With optB88-vdW//r2SCAN+rVV10, we obtain for the reaction [C7H17NO2Si]H* + MoO2Cl2 → [C7H17NO2Si]MoO2Cl* + HCl at a full inhibitor layer of (3-aminopropyl)triethoxysilane (bound by APTES + H* → SiC7H18NO2* + C2H6O; 1.4 per nm²) on a-SiO2 (4.1 OH/nm²) (simulation cell cross-section 1.45 nm²) (remark: not checked against measurements; one patch of a glass that a learned potential made; the slab has a lower form) an E_TS relative to the separated reactants of 0.35 eV, a surface reaction barrier starting from the adsorbed state of 1.37 eV, a final-state energy with products adsorbed, relative to reactants at infinite separation of -0.16 eV and an overall reaction energy, separated reactants to separated products of 0.28 eV.
Calculations on the reaction Ta(NMe2)5 → C10H29N5Ta* + H* (by C-H scission; Ta(NMe2)5 = pentakis(dimethylamido)tantalum) at a full inhibitor layer of acetylacetone (enol) (bound by Hacac → C5H7O2* + ½ H2; 2.5 per nm²) on clean (0001) surface of ruthenium (simulation cell cross-section 1.57 nm²) with optB88-vdW//r2SCAN+rVV10 (remark: not checked against measurements) yield an E_TS relative to the separated reactants of 0.07 eV, a surface reaction barrier starting from the adsorbed state of 1.37 eV and a transition-state destabilization by the inhibitor (positive if raised), inhibited minus uninhibited surface at their respective best sites of 1.39 eV.